Simulation summary

Formula	Symmetry	Case	Theory	Remark	Result
interstitial hydrogen near the HfO2/Ge(001) heterointerface	-	1.2 Å into the Ge from interface 2, the lower (001) face of Ge against HfO2, bonded to 1 O at charge +1, bonded to 1 O at charge -1	HISS	one site in one model; one charge is only metastable; includes a wider rearrangement of the stack; its depth differs with its charge; the same calculation in HSE06 missed its lab check	(+1/0) charge transition level above the Ge VBM 1.16 eV
bare molybdenum (110) substrate	-	band of the antisymmetric deformation of CH3 bonded to three Mo (mixed with the umbrella of CH3 bonded to three Mo; the lower in wavenumber of 2 such; one mode per cell) at the reacting site after the step OMe* → O* + CH3* (earlier: OMe is adsorbed alone), cell area 1.1 nm²	DFT (PBEsol)	such values missed their lab check in r2SCAN+rVV10; the product may have lower forms	harmonic wavenumber 1168 cm-1
aqueous cleavage of the Si-C bond of SiF3-CF3 (a cluster model of a low-k film, as made or after a plasma) by F⁻	-	3 extra explicit H2O, [etchant] = 1 M, associative pathway	ωB97M-V/SMD//B3LYP-D4	this method missed its lab check	Gibbs free energy barrier at 25 °C (largest rise from the reactants or any preceding minimum) 117.2 kJ/mol; log10 k (Eyring, per bond, k in s⁻¹, 25 °C, 1 M etchant) -7.7
selenium-substituted Zn0.67Mg0.33O in the layered hexagonal structure held planar, with 8.33% of anion sites occupied by Se	-	unstressed, disorder represented by a single Zn32Mg16O44Se4 quasirandom cell	DFT (r2SCAN)	not checked against measurements	relative energy with respect to the wurtzite phase 114.6 meV per formula unit
a regular Si-Si bond with added H and Cl near the interface of SiO2 on Si0.75Ge0.25(001) strained to Si	-	1.6 Å into the Si0.75Ge0.25 from interface 1	HISS	one site in one model; not checked against measurements	E_bind (free H and Cl atom reference, >0 = bound), q = 0 in both initial and final states 3.74 eV; binding energy (positive if bound) relative to a free H atom and a free Cl atom (Fermi level at the VBM of Si0.75Ge0.25) 3.74 eV; binding energy (positive if bound) relative to a free H atom and a free Cl atom (Fermi level at mid-gap of Si0.75Ge0.25) 3.74 eV; binding energy (positive if bound) relative to a free H atom and a free Cl atom (Fermi level at the CBM of Si0.75Ge0.25) 3.74 eV
sapphire (Al2O3)	-	Al-site Mg next to Al-site La, charge 0, spin 1/2, about C1 symmetry, nucleus: Al with 6 O at 1.85 to 1.97 Å, 1.86 Å from the atom with the most spin	PBEsol on HSE06 geometries	-	²⁷Al C_Q 2.37 MHz; local spin population from Voronoi analysis -0.003 electrons
isolated Cu atom adsorbed at the B-type ledge of Zn(0001) (triangular microfacet geometry)	-	-	r²SCAN+rVV10	this method missed its lab check on metal adatoms	ΔE_ads at the bottom of the step, from the free atom (negative for exothermic adsorption) -3.557 eV
aqueous cleavage of the Si-C bond of SiH-CH2 at a corner of the cage Si4(CH2)6, whose other corners bear H (a cluster model of SiC) by water	-	in neat water with 3 additional explicit waters, associative route	ωB97M-V/SMD//B3LYP-D4	this method missed its lab check	gas-phase electronic component of the free-energy barrier at 25 °C 252.9 kJ/mol; continuum solvation contribution to the Gibbs energy of activation at 25 °C -72.4 kJ/mol; zero-point energy contribution to the Gibbs free energy of activation at 25 °C -3.8 kJ/mol; thermal enthalpy contribution to the Gibbs free energy of activation at 25 °C 2.2 kJ/mol; entropy term (-TΔS) of the free energy barrier at 25 °C 39.4 kJ/mol
indiffusion of atomic oxygen at the aluminum/ruthenium-terminated RuAl(110) surface	-	most weakly bound atom of a 5.3 atoms/nm² O adlayer (4 per cell), the rest remaining adsorbed, from its most stable subsurface site within 2.15 Å of the surface to its most stable site at a depth of 2.15–4.3 Å	r²SCAN+rVV10 + harmonic transition-state theory on rescaled rev-vdW-DF2 geometries and vibrations	not checked against measurements; the slab may have a lower magnetic state	log₁₀ k (T = 200 °C, k in s⁻¹) -7.8; log₁₀ k (T = 300 °C, k in s⁻¹) -4.2; log₁₀ k (T = 400 °C, k in s⁻¹) -1.7
β-Si3N4(10-10) with 4.5 NH2 and 4.5 NH per nm²	-	etch step (*N)3Si(NH2) + HCl(g) → (*N)3SiCl + NH3(g) (HCl replacing NH2), 1.32 nm² cell	transition-state theory on r²SCAN+rVV10	this method missed its lab check on barriers; a higher saddle may lie on the way; a lower path may exist; a proton is already shared or passed in the adsorbed state; the saddle covers only a later part of the step	log₁₀ of the surface reaction rate constant k (s⁻¹) from the adsorbed state at 25 °C -11.2; log₁₀ of the surface reaction rate constant k (s⁻¹) from the adsorbed state at 250 °C -1.0; log₁₀ of the surface reaction rate constant k (s⁻¹) from the adsorbed state at 600 °C 4.4
chlorinated monoclinic HfO2(-111) surface at a Cl coverage of 9.2 nm⁻²	-	ligand transfer Cl* + Al(CH3)3 → CH3* + AlCl(CH3)2, which hands CH3 to a top Hf atom (originally bonded to 4 O and 3 Cl), 1.31 nm² surface cell	r²SCAN+rVV10	not checked against measurements; a far lower form of the product probably exists; includes the strain of a crowded layer	energy of the separated products relative to the separated reactants 0.29 eV; reaction energy from the separated reactants to the adsorbed products, before desorption -0.15 eV; E_des(product) 0.44 eV
H-terminated Ge(110) (one H per surface Ge atom)	-	etch step (*Ge)(*GeH)2GeH + N2O(g) → (*Ge)(*GeH)GeH-O-*GeH + N2(g) (N2O inserting O into the Ge-Ge chain bond), 1.36 nm² surface cell	r²SCAN+rVV10	not checked against measurements	ΔE_ads prior to reaction (< 0 when bound) -0.15 eV; E_rxn (non-interacting products minus non-interacting reactants) -2.31 eV
clean (111) surface of Cu	-	reaction Et* + H* → C2H6 (ligand's removal by adsorbed hydrogen; following C2H6 → Et* + H*), 0.88 nm² surface cell	r²SCAN+rVV10	-	Bader atomic charge Q(C) of the reacting atom in the transition-state structure -0.16 e; Bader atomic charge Q(H) of the reacting atom in the transition-state structure -0.14 e
ZrCl4/diamond(100)-2×1 (bare, symmetric dimers)	-	0.99 intact molecules per nm²	ωB97M-V//r²SCAN+rVV10	the same calculation in r2SCAN+rVV10 missed its lab check; partly dissociated, with a bond stretched by over 18%	E_ads (negative for stable adsorption) -1.89 eV
wurtzite AlN	No. 186	Al-site Zr, q = -1, S = 2/2, n_def = 1×10²⁰ cm⁻³, without phonon–carrier scattering, orientational average	r²SCAN + T-matrix and Boltzmann transport	this method missed its lab check on dopants that give free carriers; the defect's scattering is probably a little low; leaves out scattering by the defect's spin or reorientation	lattice thermal conductivity κ_L at 300 K for a boundary mean free path of 20 nm 25.6 W/(m·K); lattice thermal conductivity κ_L at 300 K for a boundary mean free path of 100 nm 47.7 W/(m·K); lattice thermal conductivity κ_L at 300 K for a boundary mean free path of 1000 nm 71.6 W/(m·K)
amorphous indium gallium oxide with an atomic In:Ga ratio of 2:1	-	O atom (bonded to 3 In and 1 Ga; 3.49 Å from the defect) at interstitial H (charge -1; as H on metal; nearest metals In at 1.8 Å, In at 1.8 Å, Ga at 3.0 Å, Ga at 3.1 Å and In at 3.3 Å)	HSE06 on r²SCAN geometries	such values missed their lab check; a learned potential made the glass; usually not the lowest form at this charge	C_Q(¹⁷O) 2.51 MHz
amorphous gallium zinc oxide with an atomic Ga:Zn ratio of 1:5	-	Zn atom (bonded to 3 O at 1.89 to 1.92 Å), undefected host, quenched structure no. 3	r²SCAN with semicore states	such values missed their lab check; a learned potential made the glass	zinc-67 quadrupolar coupling C_Q 53.9 MHz
shorted metal-insulator-metal capacitor with HfN(110) electrodes and a wurtzite AlN(0001) dielectric	-	8 cation planes thick, rock-salt HfN strained to fit the film, abrupt single-domain model, at the interface that the polarization points toward	r²SCAN+rVV10	not checked against measurements; the film reconstructed here	surface density of contacts between the film's Al and the electrode's Hf 24.0 per nm²; minimum Al(film)–Hf(electrode) interatomic distance d_min 2.73 Å; mean interfacial bond length between film Al and electrode Hf 3.02 Å
Al1 Sc1	No. 221	unsupported nanowire of diameter 1.52 nm with its axis along [100], made, Al16Sc16 per period, 32 atoms in total	PBEsol on rescaled r²SCAN geometries	this method missed its lab check on elements' work functions	Φ 3.59 eV
freestanding ZrO2 membrane with (111) faces and 5 cation layers, derived from the polar oIII polymorph (Pca2_1)	-	polar axis along c, each face with 4 extra O in peroxide form per 46 Å² surface cell	LDA on r²SCAN+rVV10 geometries	not checked against measurements	E_vac(P+ face) − E_vac(P− face) -0.98 eV
beta-Ga2O3	-	Ga-site Ge next to O-site C, charge 0, at a 3-fold site of O and a 4-fold site of Ga, C1 symmetry, local vibrational mode: the highest of 2, mainly a stretch of Ge-C	DFT (r2SCAN)	-	kinetic energy distribution (KED) fraction for the C atom in the defect 0.90; kinetic energy fraction of the mode localized on a Ge neighbor at 1.83 Å from the defect C 0.06
the gas-phase abstraction Ru(CH3)Cp(CO)2 + CH3 → Ru(CH2)Cp(CO)2 + CH4	-	-	PW6B95-D3(BJ)//ωB97X-D3(BJ)	the same calculation in ωB97M-V missed its lab check on activation energies	enthalpy barrier at 298 K with respect to the free reactants on the doublet potential energy surface 34.5 kJ/mol
alpha-cristobalite SiO2 (101) surface, single silanol coverage 4.9 /nm²	-	reaction O-Si(OEt)3* + O3 → O-Si(OEt)2(OCHMe-OOOH)* (oxidant's insertion; following O-H* + Si(OEt)4 → O-Si(OEt)3* + EtOH; the grafted Si is bonded to one O of the surface), 1.63 nm² surface cell	r²SCAN+rVV10	-	TS distance between the C and O atoms that become bonded 3.80 Å; TS distance between the H and O atoms that become bonded 1.29 Å; d(C–H) at the TS (bond cleaved) 1.28 Å; lower-bound estimate of the transition structure's imaginary frequency 1011 cm-1
amorphous In-Ga oxide (In:Ga = 1:5)	-	Ga atom (neighbours O at 1.81, 1.83, 1.84 and 1.86 Å; nearest metal Ga at 3.01 Å; 2.16 Å from the defect) at interstitial H (charge +1; as a hydroxyl; nearest metals Ga at 2.2 Å, Ga at 2.5 Å, In at 2.6 Å, Ga at 2.8 Å and Ga at 3.0 Å)	DFT (r2SCAN)	such values missed their lab check; a learned potential made the glass	C_Q(⁷¹Ga) -12.8 MHz; quadrupolar asymmetry parameter η_Q 0.74